Simulation summary

With TASK, we obtain for defect complex of an oxygen vacancy and an added chlorine atom near the a-HfO₂/a-In₂O₃ heterointerface (distance from interface 1 into the amorphous In₂O₃: 2.4 Å) (remark: one site in one model; shallow levels aren't counted; includes a wider rearrangement of the stack) an energetically favored charge state with the Fermi level at the top of the valence band of amorphous In₂O₃ of 3 e and a q(EF = E_CBM), a-In₂O₃ of 1 e.